Computed values

r2SCAN+rVV10 run on tin(II) monofluorophosphate (P2₁/c), nanosheet, thickness 1 layer finished: E_vac − E_VBM = 6.9 eV
PBEsol run on MgBeZnTe₃(112̄0) surface (P3m1), d_slab = 6.4 Å finished: E_vac − E_VBM = 5.5 eV
r2SCAN run on FrK2NbO4 (I-42m), (100) surface, 6.5 Å film finished: E_vac − E_VBM = 5.3 eV
r2SCAN-L run on Na2PtSe2 (Cmc21), (100) surface, 7.4 Å film finished: E_vac − E_VBM = 4.0 eV
r2SCAN run on SrMg2F6 (P-31m), (10-11) surface, 13.6 Å film finished: E_vac − E_VBM = 8.5 eV
PBEsol run on Pt₂PdSe₆ (P3̄1m), nanosheet, thickness 1 layer finished: E_vac − E_VBM = 5.6 eV
SCAN+rVV10 run on β-silver gallium oxide(100) surface, d_slab = 10.9 Å finished: E_vac − E_VBM = 5.7 eV
HSE06 run on Ba₂CaSeO₆(110) surface (Fm3̄m), d_slab = 5.8 Å finished: E_vac − E_VBM = 5.6 eV